Computed values

With r2SCAN+rVV10, we obtain for a Si atom (bonded to N and 3 C; one of 4 alike) of gaseous bis(bis(trimethylsilyl)amido)tin (Sn(hmds)2) (molecule in vacuo) a bond length Si-N of 1.74 Å, a shortest bond length Si-C of 1.87 Å and a longest bond length Si-C of 1.88 Å.
With r²SCAN, we obtain for a Si self-interstitial in beta-silicon nitride (Cs-symmetric defect, net charge -1) a bond length Si-N (at the defect) of 2.076 Å and a net spin moment of 1 μB.
Calculations on a Si atom (in C6H14NSi; bonded to N and 2 C, and to O of the surface) of the adsorbed product of the step O-H* + SiMe3(NC4H8) → O-SiMe2(NC4H8)* + CH4 on α-cristobalite SiO2(101) surface with 4.9 single silanol groups per nm² (adsorbate coverage of 0.61 per nm²) with r2SCAN+rVV10 (remark: the product may have lower forms) yield a bond length Si-N of 1.76 Å, a bond length Si-C of 1.85 Å, a bond length Si-O (to the surface) of 1.64 Å and a height above the adsorbate-free surface's top heavy atom of 1.6 Å.
Calculations on a Si atom (bonded to N and 3 C) of intact adsorbed trimethyl(pyrrolidino)silane on amorphous Al2O3 bearing 7.2 OH groups per square nanometer (adsorbate coverage of 0.90 per nm²) with r2SCAN+rVV10 (remark: one small patch, and a learned potential made the glass; the surface is metastable, as it has a lower form; a bond of the surface opens) yield a bond length Si-N of 1.82 Å, a shortest bond length Si-C of 1.85 Å, a longest bond length Si-C of 1.88 Å and a height above the adsorbate-free surface's top heavy atom of 1.0 Å.
With r²SCAN, we obtain for substitutional N adjacent to substitutional Si in germanium (experimental lattice parameters, charge state 0, Cs symmetry) a bond length Si-N (at the defect, 64-site cell, one k-point) of 1.797 Å and a net spin moment of 1 μB.
Calculations on a Si atom (bonded to N and 3 C) of intact adsorbed SiMe3(NMe2) on hydroxylated (-111) face of monoclinic-phase HfO2 bearing 2.3 terminal and 2.3 bridging OH groups per square nanometer (adsorbate coverage of 0.76 per nm²) with r2SCAN+rVV10 yield a bond length Si-N of 1.83 Å, a shortest bond length Si-C of 1.86 Å, a longest bond length Si-C of 1.88 Å and a height above the adsorbate-free surface's top heavy atom of 2.0 Å.
With r²SCAN, we obtain for Li replacing Ga adjacent to Si replacing Ga in gallium nitride (Cs-symmetric defect, net charge -1) (remark: further local modes may be missing) a bond length Si-N (the shortest at the defect) of 1.721 Å and a net spin moment of 0 μB.
With r2SCAN+rVV10, we obtain for a Si atom (bonded to N and 3 C) of intact adsorbed SiMe3(NMe2) on bare Co(0001) (coverage 1.19 per nm²) a bond length Si-N of 1.81 Å, a shortest bond length Si-C of 1.86 Å, a longest bond length Si-C of 1.88 Å and a height above the adsorbate-free surface's top heavy atom of 3.6 Å.
With r2SCAN+rVV10, we obtain for a Si atom (in C4H13NSi2; bonded to N and C, and to 3 Rh of the surface) of reacted SiMe3(NHSiMe3) (split into C4H13NSi2 (on Rh) and 2 × CH3 (on Rh)) on pristine Rh(111) (adsorbate coverage of 1.01 per nm²) (remark: other products may be lower) a bond length Si-N of 1.80 Å, a bond length Si-C of 1.88 Å, a shortest bond length Si-Rh (to the surface) of 2.27 Å, a longest bond length Si-Rh (to the surface) of 2.63 Å and a height above the adsorbate-free surface's top heavy atom of 1.9 Å.
Calculations on a Si atom (bonded to N and 3 C) of gaseous (diethylamino)trimethylsilane (SiMe3(NEt2)) (molecule in vacuo) with r2SCAN+rVV10 yield a bond length Si-N of 1.73 Å, a shortest bond length Si-C of 1.87 Å and a longest bond length Si-C of 1.88 Å.
With r2SCAN+rVV10, we obtain for a surface Si atom (bonded to N and 2 Si, and to O of the adsorbate; 1.8 Å below the adsorbate-free surface's top heavy atom) beside reacted MoO2Cl2 (split into Cl2MoO (on N) and O (on Si)) on Si(100)-(2×1), with one NH2 and one H on each dimer, and every NH2 on the same side of the row (coverage 0.85 per nm²) (remark: other products may be lower) a bond length Si-N of 1.78 Å, a shortest bond length Si-Si of 2.32 Å, a longest bond length Si-Si of 2.33 Å and a bond length Si-O (to the adsorbate) of 1.66 Å.